Simulation summary

compound  symmetry  system  theory  result
alpha-Al2O3  R-3c  vacancy of O next to a vacancy of O, charge +1, spin 1/2, about Ci symmetry, nucleus: Al with 4 O at 1.85 to 1.97 Å, 3.27 Å from the atom with the most spin, mean of 2 alike  DFT-HSE06  ²⁷Al quadrupolar coupling constant 8.53 MHz; η 0.63; N↑ − N↓ in the atom's Voronoi cell 0.098 electrons; l = 0 projected spin population in the atom's PAW sphere -0.010 electrons; spin-up minus spin-down p occupation in the atom's PAW sphere 0.007 electrons; integrated d spin density inside the atomic PAW sphere 0.007 electrons
2H-aluminum nitride  -  interstitial Al, charge 0, spin 1/2, about Cs symmetry, nucleus: Al with 3 N at 1.85 to 2.00 Å and 6 Al at 2.30 to 2.57 Å, part of the defect, 2.3 Å from the atom with the most spin  DD-PBE0 on HSE06 geometries  ²⁷Al quadrupolar coupling constant -23.5 MHz; N↑ − N↓ in the atom's Voronoi cell 0.164 electrons